Computed values

[RPBE//r2SCAN+rVV10] (101̄0) face of AlN with all outermost Al singly NH₂-terminated and all outermost N singly H-terminated, reaction N-AlMe2* + NH2 → N-AlMe(CH2)* + NH3 (hydrogen abstraction by a radical; following N-H* + AlMe3 → N-AlMe2* + CH4; the grafted Al is bonded to one N and one NH2 of the surface), 0.93 nm² cell (remark: not checked against measurements; no other adsorption site was searched): adsorption energy before reaction (negative if bound) = 0.01 eV